Simulation summary

At the r2SCAN shifted to the HSE06 gap level, tetragonal Na3OsH7 (#136) shows a long-wavelength index of refraction of 1.81, an ion-clamped dielectric constant of 3.26, a n at 589 nm of 1.85, a static electronic birefringence of 0.003, a 589 nm birefringence of 0.002 and an Abbe number (νd) of 29.